First-principles data

polar orthorhombic hafnium oxide [Pca2₁, #29], W_Hf defect, net spin 2 μB at charge -2 and 1 μB at charge -3; r2SCAN meta-GGA (remark: one charge is never the lowest (negative U); such energies were too low in their lab check); vertical photoionization energy (electron release from charge -3) 1.86 eV; vertical emission energy if radiative (hole capture at charge -3) 3.08 eV